Computed values

compound & symmetry & functional & 4p-projected electron count per Se site in the occupied bands & occupied Se 4p band center relative to the valence band maximum [eV] \\
\hline
SnSb$_4$Se$_7$ & P2$_1$/m, monoclinic & r2SCAN+rVV10 & 4.5 & -2.92 \\